## hexagonal vanadium diboride, B-site P, 1 in every 16 substituted
PBE results
remark: doubtful: it includes the strain energy of another functional's geometry
substitution energy E$_{sub}$: 3.43 eV